{"compound": "GeO2, doped with 10^15 cm⁻³ In, grown at 1050 °C with anion share 1 and 10^0 bar of hydrogen, annealed at 750 °C", "method": "HSE (33% exact exchange) with charged-cell correction", "remark": "hydrogen from H2 or its compound with the anion, whichever gives it the lower chemical potential", "acceptor binding energy [eV]": 0.609}
{"compound": "Cu2O:Na ([Na] = 10^15 cm⁻³, growth temperature 1100 °C, anion share 1)", "method": "HSE06 with PBEsol spin-orbit and vibrational shifts", "acceptor binding energy [eV]": 0.145}
{"compound": "cubic GaN with 20% cubic AlN, doped with 10^17.2 cm⁻³ Mg, grown at 950 °C with anion share 1 and 10^0 bar of hydrogen, annealed at 800 °C", "method": "VASP (PBEsol with hybrid band edges)", "remark": "hydrogen from H2 or its compound with the anion, whichever gives it the lower chemical potential", "acceptor binding energy [eV]": 0.190}
{"compound": "aluminum-doped 4H-SiC with a doping concentration of 10^20.4 cm⁻³, grown at 2200 °C, an anion share of 1 and a hydrogen pressure of 10^−1 bar", "method": "HSE06 with charged-cell correction", "remark": "hydrogen from H2 or its compound with the anion, whichever gives it the lower chemical potential", "acceptor binding energy [eV]": 0.213}
{"compound": "AlN–GaN alloy (6% GaN) doped with Mg to 10^16.2 cm⁻³, grown at 950 °C, anion share 1 and a hydrogen partial pressure of 10^0 bar, with a post-growth anneal at 800 °C", "method": "VASP (PBEsol with hybrid band edges)", "remark": "hydrogen from H2 or its compound with the anion, whichever gives it the lower chemical potential", "acceptor binding energy [eV]": 1.18}
{"compound": "CuScO2, doped with 10^20.6 cm⁻³ Mg, grown at 890 °C with anion share 1 and copper share 1", "method": "HSE06 with PBEsol spin-orbit and vibrational shifts", "acceptor binding energy [eV]": 0.256}
{"compound": "GaAs with 50% GaP, doped with 10^18.55 cm⁻³ Be, grown at 800 °C with anion share 0.57 and 10^−1 bar of hydrogen, annealed at 550 °C", "method": "HSE (33% exact exchange) with charged-cell correction", "acceptor binding energy [eV]": 0.0298}
{"compound": "SnSe:Li ([Li] = 10^20.3 cm⁻³, growth temperature 700 °C, anion share 1)", "method": "HSE (33% exact exchange)", "acceptor binding energy [eV]": 0.00219}
{"compound": "GaN–AlN alloy (25% AlN) doped with Mg to 10^16 cm⁻³ and grown at 1050 °C, anion share 1 and a hydrogen partial pressure of 10^0 bar", "method": "VASP (PBEsol with hybrid band edges)", "remark": "hydrogen from H2 or its compound with the anion, whichever gives it the lower chemical potential", "acceptor binding energy [eV]": 0.702}
{"compound": "ZnTe:Li ([Li] = 10^17.65 cm⁻³, growth temperature 680 °C, anion share 1)", "method": "HSE (33% exact exchange)", "acceptor binding energy [eV]": 0.0447}
{"compound": "GaAs:Zn ([Zn] = 10^18.2 cm⁻³, growth temperature 400 °C, anion share 0.6)", "method": "HSE (33% exact exchange) with PBEsol spin-orbit shift", "acceptor binding energy [eV]": 0.0236}
{"compound": "gallium-doped silicon with a dopant concentration of 10^20.25 cm⁻³, grown at 1200 °C under a hydrogen partial pressure of 10^0 bar and subsequently annealed at 725 °C", "method": "HSE (25% exact exchange in Si, 33% in Ge)", "acceptor binding energy [eV]": 0.0513}
{"compound": "GaAs:Mg ([Mg] = 10^16.7 cm⁻³, growth temperature 520 °C, anion share 0.6)", "method": "HSE (33% exact exchange) with charged-cell correction", "acceptor binding energy [eV]": 0.0209}
{"compound": "crystal of GaN with magnesium doping of 10^16.5 per cm³, thermally annealed at 800 °C following 800 °C growth at anion share 1 under hydrogen at 10^0 bar", "method": "VASP (PBEsol with hybrid band edges)", "remark": "hydrogen from H2 or its compound with the anion, whichever gives it the lower chemical potential", "acceptor binding energy [eV]": 0.529}
{"compound": "Ge grown at 700 °C and doped with Ga to 10^20.42 cm⁻³", "method": "HSE (25% exact exchange in Si, 33% in Ge)", "acceptor binding energy [eV]": 0.00983}
{"compound": "zinc-doped CuGaSe2 with a dopant concentration of 10^20.7 cm⁻³, grown at 800 °C with anion and copper shares of 1 and 1 respectively", "method": "VASP (PBEsol)", "acceptor binding energy [eV]": 0.0408, "log₁₀(compensating charge density/cm⁻³)": 19.92, "thermodynamic supersaturation [eV]": -0.241}
{"compound": "GaAs–GaP alloy (20% GaP) doped with Mg to 10^17.25 cm⁻³, grown at 800 °C, anion share 0.22 and a hydrogen partial pressure of 10^−1 bar, with a post-growth anneal at 550 °C", "method": "VASP (PBEsol with hybrid band edges)", "acceptor binding energy [eV]": 0.0241, "thermodynamic supersaturation [eV]": -0.439}
{"compound": "Ga2O3:N ([N] = 10^17 cm⁻³, growth temperature 900 °C, anion share 1)", "method": "VASP (PBEsol)", "acceptor binding energy [eV]": 0.902}
{"compound": "Ge grown at 700 °C and doped with Al to 10^19.95 cm⁻³", "method": "HSE (25% exact exchange in Si, 33% in Ge)", "acceptor binding energy [eV]": 0.00736}
{"compound": "GaSb, doped with 10^20.56 cm⁻³ Be, grown at 700 °C with anion share 0.9", "method": "HSE (33% exact exchange) with PBEsol spin-orbit shift", "acceptor binding energy [eV]": 0.0107}
{"compound": "WSe2:Ta ([Ta] = 10^20.7 cm⁻³, growth temperature 1100 °C, anion share 0.55)", "method": "HSE06 with charged-cell correction", "acceptor binding energy [eV]": 0.151}
{"compound": "CuI, doped with 10^15.1 cm⁻³ Li and 10^15 cm⁻³ Cd, grown at 200 °C with anion share 0.85", "method": "HSE (33% exact exchange) with PBEsol spin-orbit and vibrational edge shifts", "acceptor binding energy [eV]": 0.150}
{"compound": "crystal of BP with beryllium doping of 10^18.1 per cm³, thermally annealed at 700 °C following 1100 °C growth at anion share 0.58 under hydrogen at 10^−1 bar", "method": "HSE06 (33% exact exchange in cubic BN) with charge corrections", "acceptor binding energy [eV]": 0.0820}
{"compound": "Be-doped (10^20.4 cm⁻³) BAs alloyed with 35% BP and grown at 900 °C with an anion share of 0.6", "method": "Our DFT code (r2SCAN)", "acceptor binding energy [eV]": 0.0556}
{"compound": "GaAs–GaP alloy (20% GaP) doped with Be to 10^17.23 cm⁻³, grown at 650 °C, anion share 0.57 and a hydrogen partial pressure of 10^−1 bar, with a post-growth anneal at 550 °C", "method": "HSE (33% exact exchange) with charged-cell correction", "acceptor binding energy [eV]": 0.0242}
{"compound": "crystal of ZnO with lithium doping of 10^19 per cm³, thermally annealed at 750 °C following 800 °C growth at anion share 1 under hydrogen at 10^−1 bar", "method": "VASP (PBEsol)", "remark": "hydrogen from H2 or its compound with the anion, whichever gives it the lower chemical potential", "acceptor binding energy [eV]": 0.234}
{"compound": "magnesium-doped CuGaO2 with a dopant concentration of 10^20.6 cm⁻³, grown at 520 °C with anion and copper shares of 0.7 and 1 respectively", "method": "HSE06 with PBEsol spin-orbit and vibrational shifts", "acceptor binding energy [eV]": 0.452}
{"compound": "Be-doped (10^17.53 cm⁻³) GaAs alloyed with 33% AlAs and grown at 600 °C with an anion share of 0.42", "method": "HSE (33% exact exchange) with Kumagai-Oba correction", "acceptor binding energy [eV]": 0.0341}
{"compound": "GaSe, doped with 10^16.2 cm⁻³ Cd, grown at 750 °C with anion share 0.9", "method": "HSE06 defect energies with PBEsol spin-orbit shift", "acceptor binding energy [eV]": 0.256}
{"compound": "GaSb:Cd ([Cd] = 10^19 cm⁻³, growth temperature 525 °C, anion share 0.91)", "method": "HSE (33% exact exchange) with PBEsol spin-orbit shift", "acceptor binding energy [eV]": 0.0128}
{"compound": "BAs, doped with 10^19.6 cm⁻³ Be, grown at 850 °C with anion share 0.5 and 10^−1 bar of hydrogen, annealed at 700 °C", "method": "HSE (25% exact exchange, 33% in cubic BN)", "acceptor binding energy [eV]": 0.0488}
{"compound": "Si with 25% Ge, doped with 10^19.5 cm⁻³ Ga, grown at 900 °C", "method": "HSE (25% exact exchange in Si, 33% in Ge)", "acceptor binding energy [eV]": 0.0410}